DFT results

Calculations on adsorbed SiF$_{2}$ on Ir(100) with rev-vdW-DF2 yield a change in zero-point energy upon adsorption of 0.06 eV, a net Bader charge of the adsorbate of 0.59 e, a Δφ on adsorption at 1.19 nm² per adsorbate of 0.27 eV and a largest harmonic frequency of the adsorbed species of 865 cm^-1.
Calculations on Co(tmeda)Cl2 adsorbed on Co/Si-terminated CoSi2(110) (tmeda: tetramethylethylenediamine) with rev-vdW-DF2 (remark: some starts fell apart, so it may be short-lived) yield a change in zero-point energy upon adsorption of 0.04 eV, a net Bader charge of the adsorbate of -0.54 e, a Δφ on adsorption at 1.62 nm² per adsorbate of -1.28 eV and a largest harmonic frequency of the adsorbed species of 3061 cm^-1.
With rev-vdW-DF2, we obtain for C2H2 adsorbed on Rh(100) a change in zero-point energy upon adsorption of 0.06 eV, a net Bader charge of the adsorbate of -0.33 e, a Δφ on adsorption at 1.16 nm² per adsorbate of -0.26 eV and a largest harmonic frequency of the adsorbed species of 2969 cm^-1.
Calculations on CH$_{3}$NCCH$_{2}$(ads) on Ni$_{2}$Al$_{3}$(10$\bar{1}$1) with Al termination with rev-vdW-DF2 yield a change in zero-point energy upon adsorption of 0.07 eV, a net Bader charge of the adsorbate of -1.60 e, a Δφ on adsorption at 1.21 nm² per adsorbate of -0.15 eV and a largest harmonic frequency of the adsorbed species of 3042 cm^-1.
Calculations on Al(hfac)I2 adsorbed on Al/Cu-terminated η2-CuAl(001) (axes b < c < a) (hfac: hexafluoroacetylacetonate) with rev-vdW-DF2 yield a change in zero-point energy upon adsorption of -0.05 eV, a net Bader charge of the adsorbate of -1.84 e, a Δφ on adsorption at 1.48 nm² per adsorbate of 0.42 eV and a largest harmonic frequency of the adsorbed species of 3098 cm^-1.
With rev-vdW-DF2, we obtain for SiF4 adsorbed on Si-terminated HfSi(210) (axes b < c < a) a change in zero-point energy upon adsorption of 0.02 eV, a net Bader charge of the adsorbate of -0.08 e, a Δφ on adsorption at 1.07 nm² per adsorbate of -0.27 eV and a largest harmonic frequency of the adsorbed species of 998 cm^-1.
With rev-vdW-DF2, we obtain for the CH$_{3}$OH adsorbate on a Mo/Si-terminated (110) slab of tetragonal MoSi$_{2}$ a change in zero-point energy upon adsorption of 0.06 eV, a net Bader charge of the adsorbate of 0.00 e, a Δφ on adsorption at 1.25 nm² per adsorbate of -0.59 eV and a largest harmonic frequency of the adsorbed species of 3574 cm^-1.
Calculations on AlFI$_{2}$ at Al-terminated ZrAl$_{3}$(110) (D0₂₃ phase) with rev-vdW-DF2 yield a change in zero-point energy upon adsorption of 0.01 eV, a net Bader charge of the adsorbate of -1.23 e, a Δφ on adsorption at 1.47 nm² per adsorbate of 0.28 eV and a largest harmonic frequency of the adsorbed species of 455 cm^-1.
Calculations on CH$_{3}$NH$_{2}$(ads) on Mo$_{5}$Si$_{3}$(110) with Si termination with rev-vdW-DF2 yield a change in zero-point energy upon adsorption of 0.08 eV, a net Bader charge of the adsorbate of 0.06 e, a Δφ on adsorption at 1.01 nm² per adsorbate of -0.80 eV and a largest harmonic frequency of the adsorbed species of 3358 cm^-1.
With rev-vdW-DF2, we obtain for the CH$_{3}$CHCHN(CH$_{3}$)CH$_{3}$–NiSi(010) adsorption system (nickel/silicon surface termination, Miller indices in the b < a < c setting) a change in zero-point energy upon adsorption of 0.06 eV, a net Bader charge of the adsorbate of -1.11 e, a Δφ on adsorption at 1.16 nm² per adsorbate of -0.97 eV and a largest harmonic frequency of the adsorbed species of 3032 cm^-1.
With rev-vdW-DF2, we obtain for adsorbed C$_{2}$H$_{2}$ on Si–Ti-terminated C54-TiSi$_{2}$(131) (lattice constants ordered a < b < c) a change in zero-point energy upon adsorption of 0.11 eV, a net Bader charge of the adsorbate of -1.61 e, a Δφ on adsorption at 1.11 nm² per adsorbate of -0.17 eV and a largest harmonic frequency of the adsorbed species of 3010 cm^-1.
Calculations on adsorbed CH$_{3}$CH(CH$_{3}$)OH on Pt(111) with rev-vdW-DF2 yield a change in zero-point energy upon adsorption of 0.02 eV, a net Bader charge of the adsorbate of 0.13 e, a Δφ on adsorption at 1.29 nm² per adsorbate of -0.84 eV and a largest harmonic frequency of the adsorbed species of 3525 cm^-1.
Calculations on AlH$_{2}$(acac) on Co(0001) (acac: acetylacetonate) with rev-vdW-DF2 (remark: some starts fell apart, so it may be short-lived) yield a change in zero-point energy upon adsorption of -0.06 eV, a net Bader charge of the adsorbate of -0.19 e, a Δφ on adsorption at 0.85 nm² per adsorbate of -1.09 eV and a largest harmonic frequency of the adsorbed species of 3043 cm^-1.
With rev-vdW-DF2, we obtain for adsorbed Al(CH$_{3}$)$_{2}$Cl on Al/Ru-terminated RuAl(110) (remark: some starts fell apart, so it may be short-lived) a change in zero-point energy upon adsorption of 0.03 eV, a net Bader charge of the adsorbate of 0.10 e, a Δφ on adsorption at 1.01 nm² per adsorbate of -0.15 eV and a largest harmonic frequency of the adsorbed species of 3048 cm^-1.
Calculations on AlH$_{3}$(ads) on NiAl(100) with Al termination with rev-vdW-DF2 yield a change in zero-point energy upon adsorption of 0.1 eV, a net Bader charge of the adsorbate of -1.47 e, a Δφ on adsorption at 1.0 nm² per adsorbate of 0.03 eV and a largest harmonic frequency of the adsorbed species of 1393 cm^-1.